First-principles data

Q: What does Ziman's formula (on r2SCAN's electron-phonon coupling, with PBEsol's spin-orbit correction) give for ordered Hf$_{0.25}$Zr$_{0.75}$N (P$\bar{6}$m2, No. 187) (spin-orbit: if heavy)?
A: The phonon-limited temperature coefficient of resistivity α (300 K) is 0.445 % per K.

Q: What does Meep, on r2SCAN give for Mo$_{2}$V$_{4}$W$_{5}$ (C2/m, No. 12)?
A: The extinction ratio of the wire-grid polariser at a wavelength of 365 nm is 40.3 dB and the transmittance of the wire-grid polariser at a wavelength of 365 nm is 63 %.